DFT results

formula	method	remark	dissociation energy at 0 K [eV]
formation of the PF3⁻ fragment ion from gas-phase Ru(PF3)3⁻ by neutral loss of Ru(PF3)2	ωB97M-V//ωB97X-D3(BJ)	not checked against measurements; a ground state's spin is unsure	4.44
gas-phase dissociation InMe3(CO)⁺ → InMe2(CO)⁺ + CH3	ωB97M-V//ωB97X-D3(BJ)	not checked against measurements	0.46
gas-phase dissociation BrNO⁻ (in loosely held pieces) → NBr⁻ (as loosely held pieces) + O	ωB97M-V//ωB97X-D3(BJ)	not checked against measurements	6.59
formation of SbBr2⁺ by gas-phase elimination of atomic O from the rearranged molecular ion SbOBr2⁺	ωB97M-V//ωB97X-D3(BJ)	not checked against measurements	2.28
loss of neutral CO from PtCl(CO)⁻ to form PtCl⁻ in the gas phase	ωB97M-V//ωB97X-D3(BJ)	not checked against measurements; unsure, as CCSD(T) disagrees	3.73
rearranged ScHCl2⁺ → ScHCl + Cl⁺ (gas phase)	ωB97M-V//ωB97X-D3(BJ)	not checked against measurements	9.03
gas-phase dissociation Si(nPr)(OMe)⁺ → Si(nPr) + OCH3⁺ (rearranged)	ωB97M-V//ωB97X-D3(BJ)	not checked against measurements	4.23
gas-phase dissociation SiBr(OMe)3⁺ → Si(OMe)3 + Br⁺	ωB97M-V//ωB97X-D3(BJ)	not checked against measurements	6.33
gas-phase dissociation ZnEt(NEt2)⁺ → ZnEt + NEt2⁺ (rearranged)	ωB97M-V//ωB97X-D3(BJ)	not checked against measurements	0.98
breakup of the free negative ion TaCl4(OCH2CF3)⁻ into TaCl3(OCH2CF3) and Cl⁻ fragments	ωB97M-V//ωB97X-D3(BJ)	not checked against measurements	2.73
W(C2H4)(CO)5⁺ → C2H4⁺ + W(CO)5 (gas phase)	ωB97M-V//ωB97X-D3(BJ)	not checked against measurements; far from the other functionals	4.20
gas-phase dissociation Ta(vinyl)F4⁻ → Ta(vinyl)F3 + F⁻	ωB97M-V//ωB97X-D3(BJ)	not checked against measurements	3.96
loss of neutral OH from CoCl2(OH)⁻ to form CoCl2⁻ in the gas phase	ωB97M-V//ωB97X-D3(BJ)	not checked against measurements; unsure, as CCSD(T) disagrees	3.16
the gas-phase dissociation Ta(NtBu)F2⁻ → TaF2 + NtBu⁻	ωB97M-V//ωB97X-D3(BJ)	not checked against measurements; a ground state's spin is unsure	7.12
breakup of the free negative ion MoHCl3⁻ into MoHCl2 and Cl⁻ fragments	ωB97M-V//ωB97X-D3(BJ)	not checked against measurements	2.80
OsH3 + H⁺ dissociation channel of isolated OsH4⁺	ωB97M-V//ωB97X-D3(BJ)	not checked against measurements	7.92